MACE-MPA-0 (machine-learned potential) run on MoPd3 in R-3m, No. 166 (remark: without LO-TO splitting) finished: ω_max(Γ) = 206 1/cm
r2SCAN+rVV10 run on Ti2MoTe6 in C2/m, No. 12 finished: density = 6.554 g/cm3, average nearest-neighbor distance = 2.727 Å, unit-cell parameter a = 17.50 Å, lattice parameter b = 3.653 Å, unit-cell edge length c = 8.147 Å, angle β between the conventional lattice vectors a and c = 111.3 deg